formula & space group & theory & remark & bulk modulus B$_0$ [GPa] \\
\hline
BaBi$_2$O$_3$S$_3$ & No. 8 & PBEsol & - & 54 \\
Ag$_2$Br$_3$ClCsTl & No. 1 & PBEsol & - & 11 \\
Hf$_3$P$_4$Sb$_2$Sr$_3$ & No. 2 & PBEsol & - & 71 \\
BrI$_2$InSn & No. 8 & PBEsol & - & 12 \\
IrMgNbZn & No. 216 & PBEsol & - & 169 \\
Li$_2$Ni$_3$Ti & No. 123 & PBEsol & - & 106 \\
Sc2ZnAl3 & R-3m & HSE06 & - & 90 \\
GePtO4 & P2/m & MACE-MPA-0 (machine-learned potential) & doubtful & 177 \\